DFT results

| compound | method | remark | result |
|---|---|---|---|
| dissociation of adsorbed SiH3F into adsorbed SiH3 and F on Mo(111) | harmonic transition-state theory on optB88-vdW//rev-vdW-DF2 | the same calculation in rev-vdW-DF2 missed its lab check on barriers; it probably has a faster way to split; DFT didn't follow the whole path | decadic logarithm of the forward rate coefficient in s⁻¹ at 200 °C 12.2; decadic logarithm of the forward rate coefficient in s⁻¹ at 300 °C 12.4; decadic logarithm of the forward rate coefficient in s⁻¹ at 400 °C 12.6; log10 of the site-normalized backward rate constant in s⁻¹ at unit coverages, 300 °C 0.7; log10 γ at 300 °C, γ = reaction probability per gas-surface collision 0.0 |
| surface reaction cyclo[C(CH3)CH2CH2CH2CH2](ads) → cyclo[C(CH3)CH2CH2CH2CH](ads) + H(ads) on Ru(0001) | harmonic transition-state theory on rev-vdW-DF2 | this method missed its lab check on barriers | decadic logarithm of the forward rate coefficient in s⁻¹ at 200 °C 10.8; decadic logarithm of the forward rate coefficient in s⁻¹ at 300 °C 11.3; decadic logarithm of the forward rate coefficient in s⁻¹ at 400 °C 11.7; log10 of the site-normalized backward rate constant in s⁻¹ at unit coverages, 300 °C 3.8 |
| dissociation of adsorbed CH2CH into adsorbed C2H2 and H on Ir(111) | harmonic transition-state theory on rev-vdW-DF2 | this method missed its lab check on barriers | decadic logarithm of the forward rate coefficient in s⁻¹ at 200 °C 10.6; decadic logarithm of the forward rate coefficient in s⁻¹ at 300 °C 11.1; decadic logarithm of the forward rate coefficient in s⁻¹ at 400 °C 11.4; log10 of the site-normalized backward rate constant in s⁻¹ at unit coverages, 300 °C 6.9 |
| reaction Rh(EtCp)(CO)2* → Rh(EtCp)(CO)* + CO* on Rh(111) | harmonic transition-state theory on r²SCAN+rVV10//rev-vdW-DF2 | the same calculation in rev-vdW-DF2 missed its lab check on barriers; it probably has a faster way to split; the slab's lower magnetic state isn't used | decadic logarithm of the forward rate coefficient in s⁻¹ at 200 °C 12.8; decadic logarithm of the forward rate coefficient in s⁻¹ at 300 °C 12.8; decadic logarithm of the forward rate coefficient in s⁻¹ at 400 °C 12.8; log10 of the site-normalized backward rate constant in s⁻¹ at unit coverages, 300 °C 7.4; log10 γ at 300 °C, γ = reaction probability per gas-surface collision 0.0 |